{"formula": "(100) silicon with a 2×1 dimer reconstruction and every dimer atom singly Cl-terminated", "case": "etch step (*Si)2(*SiCl)SnCl + HCl(g) → (*Si)(*SiCl)SnCl2 + *SiH (HCl breaking the Sn-Si back bond; Sn in place of the reacting Si atom), 1.18 nm² surface cell", "xc": "RPBE//r²SCAN+rVV10", "remark": "not checked against measurements", "adsorption energy E_ads before reaction (negative = exothermic) [eV]": 0.03, "reaction energy ΔE_r (product relative to isolated reactants) [eV]": 0.94}